initially bare TiN(100), then modified (N replaced by 2 O: 5.6 per nm²), recoil ejection of O from the surface, single trajectory, O bonded to 2 Ti atoms of the slab and 0.02 Å lower than the highest atom, given 11.93 eV of kinetic energy along the outward normal, 0.71 nm² supercell, T = 0 K
functional: r2SCAN molecular dynamics
O rise (t = 4.6 fs): 0.54 angstrom
O rise (t = 9.68 fs): 1.07 angstrom
O rise (t = 14.42 fs): 1.51 angstrom
O rise (t = 20.62 fs): 2.03 angstrom
O rise (t = 27.34 fs): 2.53 angstrom
O rise (t = 34.65 fs): 3.01 angstrom

α-cristobalite SiO2(101) with 4.9 single silanols per nm², recoil ejection of O from the surface, kick along the outward normal to the O atom, which has 2 O-Si bonds to the surface and lies 1.50 Å below the highest atom, 1.63 nm² cell at 0 K, one trajectory after a recoil of 12.07 eV
functional: r2SCAN molecular dynamics
O rise (t = 74.07 fs): 3.50 angstrom
O rise (t = 98.07 fs): 4.01 angstrom

fluorinated monoclinic ZrO2(001), with 7.5 bridging F per nm², recoil ejection of O from the surface, single trajectory, O bonded to 2 Zr atoms of the slab and 0.22 Å lower than the highest atom, given 10.43 eV of kinetic energy along the outward normal, 1.07 nm² supercell, T = 0 K
functional: r2SCAN molecular dynamics
O rise (t = 65.07 fs): 3.57 angstrom

initially clean Ru(0001) with 4.0 O atoms added per nm², recoil ejection of O from the surface, outermost O atom with 3 O-Ru bonds to the surface, 6.472 eV recoil along the outward surface normal, 0.76 nm² cell, 0 K, single trajectory
functional: r2SCAN molecular dynamics
O rise (t = 6.33 fs): 0.53 angstrom
O rise (t = 14.24 fs): 1.06 angstrom
O rise (t = 25.95 fs): 1.58 angstrom
O rise (t = 40.03 fs): 2.01 angstrom
O rise (t = 64.03 fs): 2.52 angstrom

fluorinated monoclinic HfO2(001), with 7.6 bridging F per nm², recoil ejection of O from the surface, kick along the outward normal to the O atom, which has 3 O-Hf bonds to the surface and lies 1.71 Å below the highest atom, 1.06 nm² cell at 0 K, one trajectory after a recoil of 12.16 eV
functional: r2SCAN molecular dynamics
O rise (t = 4.51 fs): 0.54 angstrom
O rise (t = 9.29 fs): 1.07 angstrom
O rise (t = 13.69 fs): 1.52 angstrom
O rise (t = 19.94 fs): 2.05 angstrom
O rise (t = 27.4 fs): 2.58 angstrom
O rise (t = 34.73 fs): 3.02 angstrom